DFT results

crystal, symmetry, theory, calculated bandgap [eV]
AgBaLaTe3 (silver barium lanthanum telluride), Cmcm, HSE06, 1.61
ordered ZrI0.5Br1.5, P2_1/m, HSE06, 0.83
ZrBeAs2, P3m1, HSE06, 0.00
perovskite KMgF3, Pm-3m, r²SCAN0, 11.12